Calculated properties

Ba<sub>8</sub>P<sub>4</sub>SO [C2/m, no. 12] / DFT (PBEsol) / ΔH<sub>f</sub>: -1.34 eV per atom
Sc<sub>8</sub>Si<sub>3</sub>C<sub>3</sub> [C2, no. 5] / SG4 / ΔH<sub>f</sub>: -0.52 eV per atom
Cu<sub>6</sub>SeS<sub>3</sub> [R3, no. 146] / DFT (PBEsol) / ΔH<sub>f</sub>: -0.16 eV per atom
LaSi<sub>2</sub>NbO<sub>8</sub> [I-4m2, no. 119] / r2SCAN meta-GGA / ΔH<sub>f</sub>: -3.07 eV per atom
TaZrCN [R3m, no. 160] / r2SCAN meta-GGA / ΔH<sub>f</sub>: -1.27 eV per atom
Ca-Au compound Ca<sub>4</sub>Au [Pm-3m, no. 221] / SCAN (remark: doubtful: it includes the strain energy of another functional's geometry) / ΔH<sub>f</sub>: -0.43 eV per atom
Ca<sub>3</sub>PI<sub>3</sub> [Pmm2, no. 25] / DFT (PBEsol) / ΔH<sub>f</sub>: -1.49 eV per atom
scandium titanium sulfide (Sc<sub>2</sub>TiS<sub>4</sub>) [Cmmm, no. 65] / r2SCAN meta-GGA / ΔH<sub>f</sub>: -2.03 eV per atom
Pb4SSe3 [Pmmm] / r2SCAN meta-GGA / ΔH<sub>f</sub>: -0.68 eV per atom
Ta2W4Mo [R-3m] / optB86b-vdW (remark: doubtful: it includes the strain energy of another functional's geometry) / ΔH<sub>f</sub>: -0.12 eV per atom
Hg<sub>3</sub>STe<sub>2</sub> [Cmc2<sub>1</sub>, no. 36] / PET-OMAD-S (machine-learned potential) / ΔH<sub>f</sub>: -0.15 eV per atom
rubidium lead thallium bromide (RbPbTlBr<sub>6</sub>) [P312, no. 149] / DFT-LDA (remark: doubtful: it includes the strain energy of another functional's geometry) / ΔH<sub>f</sub>: -1.15 eV per atom
copper silicide (Cu<sub>3</sub>Si) [P4/mmm, no. 123] / r2SCAN meta-GGA / ΔH<sub>f</sub>: -0.04 eV per atom; vs measured: Cu3Si (phase not stated): formation enthalpy = -13.6 kJ/mol
VMo2N3 [R32] / r2SCAN meta-GGA / ΔH<sub>f</sub>: -0.78 eV per atom
Fr2CaH4 [I4/mmm] / r2SCAN meta-GGA / ΔH<sub>f</sub>: -0.41 eV per atom
Pb<sub>3</sub>GeSe<sub>4</sub> [P4/mmm, no. 123] / r2SCAN meta-GGA / ΔH<sub>f</sub>: -0.50 eV per atom
MgHfIrGa [F-43m] / TM / ΔH<sub>f</sub>: -0.56 eV per atom
cesium sodium mercury telluride (CsNaHgTe<sub>2</sub>) [I-4m2, no. 119] / vdW-DF-C09 / ΔH<sub>f</sub>: -0.85 eV per atom
In<sub>2</sub>PbBr<sub>2</sub>I<sub>2</sub> [C2/m, no. 12] / r2SCAN meta-GGA / ΔH<sub>f</sub>: -0.86 eV per atom
Sc<sub>2</sub>ZrAuCu<sub>2</sub>Al<sub>3</sub> [Amm2, no. 38] / vdW-DF3-opt2 / ΔH<sub>f</sub>: -0.54 eV per atom
BaSrFe<sub>2</sub>Rh<sub>2</sub>P<sub>4</sub> [C222, no. 21] / HSE06 hybrid DFT / ΔH<sub>f</sub>: -0.74 eV per atom
hafnium aluminum carbide (HfAlC<sub>2</sub>) [P4/mmm, no. 123] / r2SCAN-L / ΔH<sub>f</sub>: -0.19 eV per atom
cubic rubidium potassium phosphide (RbK2P) [Fm-3m] / r2SCAN+D3(BJ) / ΔH<sub>f</sub>: -0.36 eV per atom
Sr<sub>4</sub>SbTe<sub>2</sub>Cl [I4/mmm, no. 139] / rVV10 (remark: doubtful: it includes the strain energy of another functional's geometry) / ΔH<sub>f</sub>: -1.70 eV per atom